When triclinic NaFe2F6 (space group No. 1) is calculated with r2SCAN+U, the calculated band gap is 1.01 eV.

We ran an optimally tuned hybrid with spin-orbit coupling on monoclinic ScHfTi2N5 (space group No. 8) and found that its calculated band gap is 1.42 eV.